Simulation summary

## clean Si(001)-2×1, strained by −1.5% in its plane, reaction SiH4(g) → SiH3* + H* (dissociative adsorption) at the two atoms of one dimer (bare Si and bare Si), 2.29 nm² cell
r2SCAN+rVV10 results
remark: this method missed its lab check on barriers
E$_{a}$ (relative to the adsorbed state): 0.26 eV
E$_{TS}$ − E(separated reactants): -0.15 eV
E$_{a}$,rev: 2.09 eV

## hydroxylated α-cristobalite SiO$_{2}$(101) with 4.9 single silanols per nm², reaction B-O-H* + Hf(NMe2)4 → B-O-Hf(NMe2)3* + HNMe2 (next cycle's ligand exchange; following O-H* + BCl3 → O-BCl2* + HCl and then O-BCl2* + H2O → O-BCl(OH)* + HCl and then O-BCl(OH)* + H2O → O-B(OH)2* + HCl; the grafted B is bonded to one O of the surface), 1.63 nm² cell
r2SCAN+rVV10 results
remark: this method missed its lab check on barriers; a lower path may exist
E$_{a}$ (relative to the adsorbed state): 0.52 eV
E$_{TS}$ − E(separated reactants): -1.43 eV
reverse reaction barrier relative to the adsorbed product state: 1.31 eV
effective energy barrier including the desorption step (largest climb from any state to any later state): 1.59 eV

## Cl-passivated Si(001)-(2×1), reaction GeH4(g) + Cl* → GeH3* + HCl(g) (exchange with a surface group; the two bonds swap partners) at a surface Ge atom next to Si, 2.36 nm² cell
rev-vdW-DF2//r2SCAN+rVV10 results
remark: not checked against measurements
E$_{a}$ (relative to the adsorbed state): 1.40 eV
E$_{TS}$ − E(separated reactants): 1.27 eV
reverse reaction barrier relative to the adsorbed product state: 1.03 eV

## a-Si$_{3}$N$_{4}$ slab terminated by NH$_{2}$ (4.3 nm⁻²) and NH (4.3 nm⁻²), reaction N-H* + SiH3(NiPr2) → N-SiH3* + HNiPr2 (SiH3(NiPr2) = (diisopropylamino)silane), 1.16 nm² cell
optB88-vdW//r2SCAN+rVV10 results
remark: r2SCAN+rVV10 missed its lab check on barriers; a lower path may exist; its edge-sharing tetrahedra may be unusually reactive; one patch of a glass that a learned potential made; the slab has a lower form
activation energy E$_{a}$ referenced to the adsorbed state: 1.24 eV
energy of the transition state with respect to the separated reactants: 0.42 eV